First-principles data

crystal, system, method, remark, ⁶⁷Zn quadrupolar coupling constant C_Q [MHz]
amorphous InGaZnO4, "Zn atom (bonded to 4 O; to 5 O without the defect; 2.42 Å from the defect) at an O vacancy (charge 0; the missing O was bonded to 2 In, 1 Ga and 1 Zn; nearest metals In at 2.0 Å, In at 2.1 Å, Ga at 2.4 Å, Zn at 2.4 Å and In at 3.2 Å)", LAK on r2SCAN geometries, such values missed their lab check; a learned potential made the glass, -20.6